According to HSE06, C12H22O4 in P-1 has a theoretical band gap of 6.86 eV. According to HSE06, Cs1 Mo1 Nb1 O6 in P3, #143 has a theoretical band gap of 4.49 eV. According to r2SCAN, Fe1 Rh14 Sc1 in P4/mmm, #123 has a theoretical band gap of 0.00 eV. According to r2SCAN+rVV10, Ge1 N1 Sr3 in Pm-3m, #221 has a theoretical band gap of 0.00 eV. At the HSE06 level, Ba1 Ga2 O8 Si2 in P2$_1$/c, #14 shows a theoretical band gap of 6.07 eV. At the HSE06 level, Cu3 O19 Ta7 in P6$_3$/m, #176 shows a theoretical band gap of 2.45 eV. At the HSE06 level, F5 Mn1 Rb3 in I4/mcm, #140 shows a theoretical band gap of 5.30 eV. At the r2SCAN level, In5 Sr2 Zn3 in Ibam, #72 shows a theoretical band gap of 0.00 eV. At the HSE06 level, Tl3Fe2Br8 in P1 shows a theoretical band gap of 1.70 eV. At the r2SCAN level, SrHg in Pm-3m shows a theoretical band gap of 0.00 eV. At the HSE06 level, B3 Cs1 O9 Zn4 in P2/c, #13 shows a theoretical band gap of 4.83 eV. According to HSE06, Hg$_2$Zn$_2$O$_2$(SeO$_4$)$_2$·H$_2$O in Pbcm, #57 has a theoretical band gap of 3.37 eV. At the r2SCAN level, Ga2 Pd1 Sn1 in P2$_1$/m, #11 shows a theoretical band gap of 0.00 eV. At the HSE06 level, C$_6$H$_9$NO$_6$ in Cc, #9 shows a theoretical band gap of 6.69 eV. At the r2SCAN+U+rVV10 level, Ti2I3Br3 in Pm shows a theoretical band gap of 1.46 eV. According to r2SCAN+U, Co1 Mg1 O3 in Pnma, #62 has a theoretical band gap of 0.45 eV.